Computed values

crystal; case; method; remark; log10 of the equilibrium fractional coverage by the intact molecule, ignoring reactions (250 °C)
hydroxylated monoclinic HfO2(-111) surface with 2.3 terminal and 2.3 bridging OH groups per nm²; bis(ethylcyclopentadienyl)ruthenium adsorbed, 1.31 nm² surface unit cell, gas-phase pressure of 10 Pa; transition-state theory on ωB97M-V//r2SCAN+rVV10; not checked against measurements; -3.1